When AlTi2O5 in Cmcm, #63 is calculated with r2SCAN+U, the avg. Bader vol. (Al) is 3.2 Å3, the avg. Bader vol. (Ti) is 7.8 Å3 and the avg. Bader vol. (O) is 13.7 Å3.

We ran r2SCAN+rVV10 on TaSe2 in C2/m and found that its average QTAIM charge of Ta is 1.68 e and its average QTAIM charge of Se is -0.84 e.